Computed values

## CoPt3Ni2 (C2/m), neutral Ni vacancy (site 3 of 3), 36-atom supercell
DFT (r2SCAN) results
largest local spin magnetic moment μ_spin: 2.224 μB